DFT results

[GGA-PBEsol] Au₂HgSiSTe₂Se in Cm, No. 8 (remark: doubtful: the cell and its end members may not have kept one structure): mixing energy relative to Au₂HgSiSSe₃ and Au₂HgSiSTe₃ in the Cm structure = 6.464 meV/atom